Q: What does PBE give for cubic rubidium silver selenide (RbAgSe) (space group F-43m)?
A: The formation energy from the elements is -0.4 eV atom⁻¹.

Task: estimate the r²SCAN result for a two-dimensional structure of Bi2SeTe2 (remark: without LO-TO splitting).
Answer: highest-frequency Γ mode without LO–TO splitting 161 cm-1

Task: estimate the PBE result for monoclinic Ga4AlAs3Sb2 (space group Cm) ((001)-plane biaxial strain: -1.6%).
Answer: maximum distance from Al to its first-shell neighbors 2.676 Å and relative change in the (001) interplanar spacing 1.139 %

Q: What does PBE+D3(BJ) give for monoclinic magnesium tin zinc oxide (MgSn3Zn2O6) (space group Pm) (-1.5% equibiaxial strain in (001), other strain components zero)?
A: The energy difference ΔE with respect to the unstrained lattice is 3.147 meV per atom and the direction-averaged in-plane stress σip (positive for tension) is -1.978 GPa.